Calculated properties

cubic ZnS (F-43m), Al_Zn at the ISF on the (111) plane, net charge +1 e by PBEsol on r2SCAN geometries (remark: not checked against measurements) => dopant segregation energy at the site closest to the fault plane, taken from the side of the polar fault with the lower dopant energy, negative values meaning segregation is favored 0.001 eV, minimum segregation energy over sites near the planar fault, for the side of the polar fault on which the defect has the lower energy, negative if bound to the fault -0.011 eV
GaN(0001) at an Cl coverage of 3/4 relative to the outermost Ga atoms, one impact of a neutral 15 eV Ar atom, at normal incidence, aiming point 0.1 Å from the highest-lying atom (Cl), impact line 0.13 Å from Cl 2.1 Å higher than the top and 0.40 Å from Ga at the top, slab temperature 0 K, depths taken below the host's highest atom, negative above it by r2SCAN molecular dynamics (remark: the total energy wasn't well conserved; one trajectory, not a mean) => increase in potential energy at t = 76.6 fs 7.45 eV, increase in potential energy at t = 95.7 fs 7.63 eV, increase in potential energy at t = 115.4 fs 7.48 eV, increase in potential energy at t = 157.5 fs 7.24 eV, increase in potential energy at t = 325.3 fs 5.96 eV
thermal atomic layer deposition of rhodium on Rh(100) with Rh(EtCp)(chd) as the precursor and HCOOH as the co-reactant, doses: 10 Pa for 2 s then 100 Pa for 10 s, with 5 s purges, chd: 1,3-cyclohexadiene by a mean-field microkinetic model on RPBE//rev-vdW-DF2 (worse than guessing on published processes) (remark: this model missed its lab check; the model has no sink for the precursor's carbon, so any that stays limits growth; no growth of Rh; that may be false, as this functional puts deposition too far uphill) => net growth per cycle (GPC) of Rh at 100 °C 0.00 atoms/nm², net growth per cycle (GPC) of Rh at 200 °C 0.00 atoms/nm², net growth per cycle (GPC) of Rh at 300 °C 0.00 atoms/nm², net growth per cycle (GPC) of Rh at 400 °C 0.00 atoms/nm²
wurtzite AlN, silver-for-aluminum substitution (AgAl), net spin moment: 3 μB for charge +1, 2 μB for charge 0 by HSE06 (remark: such energies were too low in their lab check) => vertical transition energy for radiative electron capture, initial charge state +1 4.08 eV, vertical photoionization energy for electron emission from charge state 0 5.06 eV, vertical PL energy, valence band hole captured by the defect at q = 0 0.54 eV, Franck-Condon photoionization energy for hole release from charge +1 1.51 eV